{"compound": "La2CuAsS5", "space_group": "Ima2", "method": "HSE", "lowest q = 0 optical phonon frequency ν_opt (minus sign if imaginary) [cm⁻¹]": -31.57}
{"compound": "In3AuP2Te2", "space_group": "P-4m2, tetragonal", "method": "GGA-PBEsol", "volume per atom [Å3/atom]": 28.9}
{"compound": "Ga2Ag2GeO6", "space_group": "C2/m, monoclinic", "system": "at p = 6 GPa", "method": "r²SCAN", "remark": "without LO-TO splitting", "maximum zone-center phonon frequency (no LO-TO splitting) [cm⁻¹]": 677}
{"compound": "PdCaCl5", "space_group": "C2/c, monoclinic", "method": "SevenNet-0 (machine-learned potential)", "remark": "without LO-TO splitting", "maximum zone-center phonon frequency (no LO-TO splitting) [cm⁻¹]": 352}
{"compound": "CoZr3", "space_group": "Cmcm, orthorhombic", "system": "shear strain of +1.5% between the [010] and [001] directions", "method": "PET-OMAD-S (machine-learned potential)", "lowest q = 0 optical phonon frequency ν_opt (minus sign if imaginary) [cm⁻¹]": 77.29}
{"compound": "Cd4RbP2As", "space_group": "R-3m, rhombohedral", "system": "(0001) biaxial strain, ε = +1%", "method": "r²SCANh", "volume per atom [Å3/atom]": 26.3}
{"compound": "Al6InN7", "space_group": "R3m, rhombohedral", "system": "+1% axial strain in the [0001] direction", "method": "r²SCAN", "remark": "without LO-TO splitting", "maximum zone-center phonon frequency (no LO-TO splitting) [cm⁻¹]": 874}
{"compound": "ordered InP0.8Sb0.2", "space_group": "R3m, rhombohedral", "method": "GGA-PBEsol", "bulk elastic modulus [GPa]": 60}
{"compound": "Sc4Al2CN", "space_group": "P-3m1", "system": "on the lattice of Sc4Ga2CN", "method": "LDA (VWN)", "DOS within ~0.2 eV of EF [states/eV per atom]": 0.650}
{"compound": "wurtzite beryllium telluride", "expt.": "BeTe (F-43m): smallest direct gap = 4.1 eV (298 K)", "method": "HSE", "theoretical lowest direct band-gap energy E_dir [eV]": 3.536}
{"compound": "K2TeBr4I2", "space_group": "C2/m, monoclinic", "method": "HSEsol", "theoretical lowest direct band-gap energy E_dir [eV]": 2.651}
{"compound": "CaTi2Ir2", "space_group": "I4/mmm", "method": "MACE-MPA-0 (machine-learned potential)", "elastic stiffness coefficient c44 [GPa]": 33.35, "νH": 0.362, "polycrystalline P-wave velocity [km s⁻¹]": 4.299, "S-wave velocity of the polycrystalline material [km s⁻¹]": 1.996, "elastic-constant Debye temperature TD [K]": 248.2}
{"compound": "Al3Ga2O8", "space_group": "C2/m, monoclinic", "method": "GGA-PBEsol", "elastic-constant Debye temperature TD [K]": 654.1}
{"compound": "Sc2CuLiSe4", "space_group": "I-42m, tetragonal", "method": "HSE12", "theoretical lowest direct band-gap energy E_dir [eV]": 3.027}
{"compound": "ordered Sr0.5Ca0.5O", "space_group": "R-3m, rhombohedral", "method": "rigid-ion Morse (force field)", "bulk elastic modulus [GPa]": 95}
{"compound": "Zr3Sc3Ru2Au4", "space_group": "I4/mmm", "method": "MACE-MPA-0 (machine-learned potential)", "G_VRH [GPa]": 41.16, "E_Hill [GPa]": 110.8, "elastic stiffness coefficient c11 [GPa]": 172.8, "elastic stiffness coefficient c12 [GPa]": 82.45, "elastic stiffness coefficient c13 [GPa]": 103.8, "elastic stiffness coefficient c33 [GPa]": 154.6}
{"compound": "SnCoCa", "space_group": "P4/nmm, tetragonal", "method": "r²SCAN", "remark": "without LO-TO splitting", "maximum zone-center phonon frequency (no LO-TO splitting) [cm⁻¹]": 211}
{"compound": "Ti3Zn2Ge", "space_group": "P4/mmm", "method": "LAK", "DOS within ~0.2 eV of EF [states/eV per atom]": 0.579, "near-EF spin polarization [%]": -14.21, "largest atomic spin magnetic moment [μB]": 0.852}
{"compound": "In2Al3As3Bi2", "space_group": "R3m, rhombohedral", "method": "GGA-PBEsol", "remark": "without LO-TO splitting", "maximum zone-center phonon frequency (no LO-TO splitting) [cm⁻¹]": 329}
{"compound": "AlGa4As2P3", "space_group": "Imm2, orthorhombic", "method": "GGA-PBEsol", "polycrystalline P-wave velocity [km s⁻¹]": 5.747, "S-wave velocity of the polycrystalline material [km s⁻¹]": 3.325, "elastic-constant Debye temperature TD [K]": 397.4}
{"compound": "Se4O9", "space_group": "R-3, rhombohedral", "system": "(0001) biaxial strain, ε = -3%", "method": "MACE-MPA-0+D3(BJ) (machine-learned potential)", "volume per atom [Å3/atom]": 12.8}
{"compound": "CuInAg", "space_group": "P21/m", "system": "on the lattice of CuInSn", "method": "GGA-PBEsol", "DOS within ~0.2 eV of EF [states/eV per atom]": 0.356, "direction-averaged Drude plasma frequency [eV]": 6.977, "direction-averaged ρλ [10⁻¹⁶ Ω m²]": 10.61}
{"compound": "SrCa5S2Se4", "space_group": "C2/m", "method": "PET-OMat-S (machine-learned potential)", "S-wave velocity of the polycrystalline material [km s⁻¹]": 3.049, "elastic-constant Debye temperature TD [K]": 338.2}
{"compound": "La4SeO", "space_group": "Cm, monoclinic", "method": "HSE", "theoretical band-gap energy [eV]": 0.00}